Calculated properties

* trigonal Mg2CdO3 (space group P-3m1, #164): evGW0@PBEsol calculated bandgap 3.9 eV
* rhombohedral Al7P2As3Sb2 (space group R3m, #160): DFT (PBEsol) bulk elastic modulus 68 GPa
* tetragonal Hf2ZrNi4Sb4 (space group I-42m, #121): DFT (PBEsol) me* 1.11 mₑ
* tetragonal ScIrPdIn (space group I-4m2, #119): HSE06 hybrid DFT lowest Γ-point phonon frequency excluding acoustic modes (imaginary reported as negative) 107.5 cm^-1